| formula | system | theory | remark | incorporation energy relative to the isolated gas species (negative if bound) [eV] |
|---|---|---|---|---|
| amorphous SiO₂ network | one Kr atom, guest in the most stable position of one cell, its centre 3.54 Å from the nearest atom of the empty glass, nearest guest–host pair Kr–O at 3.55 Å | rev-vdW-DF2 on r²SCAN+rVV10 geometries | not checked against measurements; a learned potential made the glass | -0.36 |